Calculations on the reaction Ni(Me-amd)2* + H* → Ni(Me-amd)* + HMe-amd* on Ni-terminated δ-Ni2Si(100) (axes b < a < c) (HMe-amd: N,N'-dimethylacetamidine, Me-amd: N,N'-dimethylacetamidinate) with harmonic transition-state theory on rev-vdW-DF2 (remark: this method missed its lab check on barriers; the saddle is only one stage's, and another may be higher; the barrier may be far too high, as the path may not begin at the reactant's lowest pose; DFT didn't follow the whole path) yield a lg(k_f/s⁻¹) at 200 °C, site-normalised, unit coverages of 4.0, a lg(k_f/s⁻¹) at 300 °C, site-normalised, unit coverages of 5.6, a lg(k_f/s⁻¹) at 400 °C, site-normalised, unit coverages of 6.8 and a log10 of the reverse rate constant in s⁻¹ at 300 °C, per site at unit coverages of 3.7.

With transition-state theory on PBE0-D3(BJ), we obtain for the gas-phase reaction ZnH2 + NH3 → ZnH(NH2) + H2 (remark: not checked against measurements; the barrier from the reactants' complex may be much higher) a base-10 logarithm of the per-molecule reaction rate in s⁻¹ at 200 °C and p(co-reactant) = 100 Pa of -5.8, a base-10 logarithm of the per-molecule reaction rate in s⁻¹ at 300 °C and p(co-reactant) = 100 Pa of -4.0 and a base-10 logarithm of the per-molecule reaction rate in s⁻¹ at 400 °C and p(co-reactant) = 100 Pa of -2.7.

Calculations on the homogeneous gas-phase silylation step PtCl2(CO)2 + SiH2Cl2 → Pt(SiHCl2)Cl(CO)2 + HCl with ωB97X-D3(BJ) yield an entropy of the singlet transition state for step 1 of 2 relative to the separated reactants at 298 K and 1 bar of -168.1 J/(mol K) and a zero-point energy contribution to the transition-state enthalpy relative to the separated reactants (singlet pathway, step 1 of 2) of -0.1 kJ/mol.

Calculations on the second intermediate state on the reaction path for Ge–O bond rupture by HF in water-solvated Ge(OH)2F-OGe(OH)3 (cluster model for GeO2) (3 further explicit waters, etchant at 1 mol/L, associative path; at this point: adduct) with B3LYP-D4/C-PCM yield an internuclear distance of the scissile Ge–O bond to the leaving group of 1.776 Å.

With transition-state theory on rev-vdW-DF2//r2SCAN+rVV10, we obtain for tricarbonyl(trimethylenemethane)ruthenium adsorbed on a full inhibitor layer of pyridine (bound by pyridine + H* → C5H6N*; 1.4 per nm²) on amorphous TiO2 film surface with an areal OH density of 4.1/nm² (1.46 nm² periodic slab model) (remark: not checked against measurements; one patch of a glass that a learned potential made; the reference layer relaxed to a lower form; with estimated vibrations) an Arrhenius activation energy of molecular desorption at 250 °C of 0.49 eV, a log10 of the rate coefficient for molecular desorption in s⁻¹ at 150 °C of 11.7 and a log10 of the rate coefficient for molecular desorption in s⁻¹ at 250 °C of 12.8.

With DFT-r2SCAN, we obtain for ordinary oxygen site in the vicinity of the interface of amorphous Al2O3 on amorphous InGaZn4O7 (3.8 Å into the amorphous InGaZn4O7 from interface 2, total charge +1, reaction: among the atoms of O-H, a step that breaks Zn-O, Zn-O and O-H and forms Zn-O and O-H) (remark: one path at one site in one model; a more direct path may be much lower; only H's modes are counted; not checked against measurements) a vibrational zero-point term in the forward activation barrier for ¹H of -0.142 eV, a ZPE correction to the forward barrier (D) of -0.100 eV, a zero-point energy correction to the reverse barrier for hydrogen of -0.143 eV, a ΔZPE of the reverse barrier with deuterium of -0.101 eV, a ΔE_ZPE (reaction, H) of 0.001 eV and a ZPE correction to the reaction energy (D) of 0.001 eV.

Calculations on the reaction Ru(EtCp)2 → C14H17Ru* + H* (by C-H scission; Ru(EtCp)2 = bis(ethylcyclopentadienyl)ruthenium) at a full inhibitor layer of bis(dimethylamino)dimethylsilane (bound by SiMe2(NMe2)2 → SiC4H12N* + C2H6N*; 1.3 per nm²), less one molecule per cell, on clean W(110) (A = 1.48 nm², P = 10 Pa) with transition-state theory on rev-vdW-DF2//r2SCAN+rVV10 (remark: not checked against measurements; assumes that the H is carried off; with estimated vibrations) yield a log10 of the net rate per site in s⁻¹ at 150 °C, for this reaction in the absence of competing ones of 4.2, a log10 of the net rate per site in s⁻¹ at 250 °C, for this reaction in the absence of competing ones of 4.1 and a log10 of the net rate per site in s⁻¹ at 350 °C, for this reaction in the absence of competing ones of 4.1.

With DFT-r2SCAN, we obtain for tetragonal IrO2 (P42/mnm) (rutile-type structure, in tension along [100], other stresses relaxed) (remark: run without spin, though a magnetic state lies lower at the highest stress) a volume strain ε_V in tension at ε = 15% of 0.7 %, a volume strain ε_V in tension at ε = 17.5% of 0.8 %, a volume strain ε_V in tension at ε = 20% of 1.2 %, a volume strain ε_V in tension at ε = 22.5% of 1.5 %, a volume strain ε_V in tension at ε = 25% of 2.0 % and a volume strain ε_V in tension at ε = 27.5% of 2.4 %.